[r²SCAN+U] chromium orthoniobate (I41md), temperature: 600 (remark: without scattering by spins): maximum directional κL at 600 K from the r2SCAN+U phonon Boltzmann transport equation = 5.35 W/m-K, directionally averaged isotopically pure lattice thermal conductivity κ_lat at 600 K from the Boltzmann transport equation with r²SCAN+U = 4.87 W/m-K, κL along a at 600 K (BTE, r2SCAN+U) = 4.63 W/m-K, r2SCAN+U phonon thermal conductivity in the b direction at 600 K from the Boltzmann transport equation = 4.63 W/m-K, κph ∥ c (600 K, BTE, r2SCAN with Hubbard U) = 5.35 W/m-K
[r²SCAN+U] V2SiO5 (Fddd), temperature: 600 (remark: without scattering by spins): maximum directional κL at 600 K from the r2SCAN+U phonon Boltzmann transport equation = 7.96 W/m-K, directionally averaged isotopically pure lattice thermal conductivity κ_lat at 600 K from the Boltzmann transport equation with r²SCAN+U = 6.56 W/m-K, κL along a at 600 K (BTE, r2SCAN+U) = 7.96 W/m-K, r2SCAN+U phonon thermal conductivity in the b direction at 600 K from the Boltzmann transport equation = 7.94 W/m-K, κph ∥ c (600 K, BTE, r2SCAN with Hubbard U) = 3.77 W/m-K